Calculated properties

Crystal, Space group, Method, Mean atomic volume [Å³ per atom]
PrGa2Al2, I4/mmm, r2SCAN, 19.8